Simulation summary

Q: What does Boltzmann equation in PET-MAD, on a structure that the potential relaxed and DFT didn't give for RbCu3O2 [P-3m1] (temperature: 300)?
A: The direction-averaged lattice thermal conductivity at room temperature from the phonon BTE with a machine-learning interatomic potential is 1.15 W/m·K, the largest principal value of the lattice thermal conductivity tensor at room temperature (machine learning interatomic potential, phonon BTE) is 1.45 W/m·K, the κ_L along the lowest-κ direction at room temperature (MLIP, BTE) is 0.54 W/m·K, the κ_L,max/κ_L,min at room temperature (MLIP, BTE) is 2.66, the average lattice thermal conductivity without isotope scattering at room temperature from the Boltzmann transport equation with a machine-learned interatomic potential is 1.16 W/m·K and the mean relative phonon linewidth at room temperature (BTE, machine-learning potential) is 7.14 %.

Q: What does Boltzmann equation in PET-MAD, on a structure that the potential relaxed and DFT didn't give for SnCd₃Cu₉Sb₃S₁₃ [R3, rhombohedral] (temperature: 300)?
A: The direction-averaged lattice thermal conductivity at room temperature from the phonon BTE with a machine-learning interatomic potential is 0.50 W/m·K, the largest principal value of the lattice thermal conductivity tensor at room temperature (machine learning interatomic potential, phonon BTE) is 0.53 W/m·K, the κ_L along the lowest-κ direction at room temperature (MLIP, BTE) is 0.48 W/m·K, the κ_L,max/κ_L,min at room temperature (MLIP, BTE) is 1.11, the average lattice thermal conductivity without isotope scattering at room temperature from the Boltzmann transport equation with a machine-learned interatomic potential is 0.50 W/m·K and the mean relative phonon linewidth at room temperature (BTE, machine-learning potential) is 6.54 %.